Formula, Space group, Method, Remark, Onset of direct absorption at 1 per μm [eV], Calculated onset above band gap [eV], Onset of direct absorption at 10 per μm [eV], Direct absorption at 589 nm [per μm], Efficiency of an ideal solar cell 0.5 μm thick by direct absorption [%]
CaMn2O4, P21/m, r²SCAN+U shifted to the HSE06 gap, -, 3.37, 0.05, 5.03, 0.00, 1.7
Mo2 O9 Pr1 Sb1, "C2/c, #15", r²SCAN shifted to the HSE06 gap, 4f levels left out, 4.39, 0.09, 4.63, 0.00, 0.0
F6 Pb1 Rh1 Tl1, "P3̄1c, #163", r²SCAN shifted to the HSE06 gap, -, 3.90, 0.02, 4.15, 0.00, 0.1
Bi2 Ni1 O6 Sn1, "P2₁/c, #14", r²SCAN+U shifted to the HSE06 gap, -, 4.00, 0.20, 4.17, 0.00, 0.0